NiFeTa4O12 (Cmmm) by r2SCAN+U -> mean Ni Bader volume 9.1 Å3, mean Fe Bader volume 9.4 Å3, mean Ta Bader volume 8.9 Å3, mean O Bader volume 12.7 Å3
Ca2Rh2CuSi3 (Amm2) by r2SCAN -> mean Ca Bader volume 13.2 Å3, mean Rh Bader volume 20.2 Å3, mean Cu Bader volume 19.8 Å3, mean Si Bader volume 18.1 Å3